Calculated properties

Task: estimate the DFT-LDA result for RuNi4Al5 (space group P4/mmm).
Answer: density of states within about 0.2 eV of the Fermi level 0.460 states/eV per atom

Task: estimate the DFT (r2SCAN) result for Ti2RuFe2IrZn2 (space group P-4m2) (remark: doubtful).
Answer: density of states within about 0.4 eV of the Fermi level 0.784 states/eV per atom, spin polarisation near the Fermi level -60.34 % and largest spin moment on one atom 2.515 μB

Task: estimate the hybrid DFT (HSE06) result for Ta2NbRu2Cu (space group P4mm).
Answer: calculated band gap 0.00 eV

Task: estimate the HISS result for Ge substituting for P (next to 3 Al and 1 Ga) in Ga5Al3N6P2 (space group Cm) (1 in 4).
Answer: density of states within about 0.4 eV of the Fermi level 0.017 states/eV per atom

Q: What does DFT (r2SCAN) give for Pd8CuSi2 (space group Immm)?
A: The volume is 14.4 Å³/atom.

Task: estimate the hybrid DFT (HSE06) result for a neutral v_Pt center (site 2 of 2) in K3Pt2O4 (space group Cmcm) (36-atom supercell) (remark: doubtful: the average over energy may be far from the value at the Fermi level itself, and can even change the other way).
Answer: density of states within about 0.4 eV of the Fermi level 0.193 states/eV per atom

Task: estimate the DFT (r2SCAN) result for a neutral Mg_Co center in Mg2CoZn3 (space group R-3m) (24-atom supercell).
Answer: density of states within about 0.4 eV of the Fermi level 0.341 states/eV per atom, spin polarisation near the Fermi level -36.09 %, net spin moment of the cell 2.991 μB and largest spin moment on one atom 1.175 μB

Q: What does SG4 give for a (100)-oriented surface of RhPd5 (space group Cmmm) (7.7 Å slab) (remark: doubtful)?
A: The density of states within about 0.2 eV of the Fermi level is 2.136 states/eV per atom.

Task: estimate the DFT (PBEsol) result for Ti2FePt2CuAl2 (space group P-4m2).
Answer: density of states within about 0.4 eV of the Fermi level 0.527 states/eV per atom, spin polarisation near the Fermi level 20.43 % and largest spin moment on one atom 1.526 μB

Task: estimate the BEEF-vdW result for Cu2HgSnSe2Te2 (space group Fmm2).
Answer: density of states within about 0.4 eV of the Fermi level 0.167 states/eV per atom

Task: estimate the DFT (r2SCAN) result for a Cd_Sn center in Y4Zn3Sn (space group R-3m) (14.3% Cd doping).
Answer: lattice constant a 5.099 Å, lattice constant c 25.22 Å, mean distance from the doped site to its 8 nearest neighbours 3.177 Å and change in volume per atom 0.011 %

Task: estimate the r2SCAN-L result for a Ga_Si center in Fe2Al3Si (space group Fd-3m) (site fraction 1/4).
Answer: density of states within about 0.4 eV of the Fermi level 0.588 states/eV per atom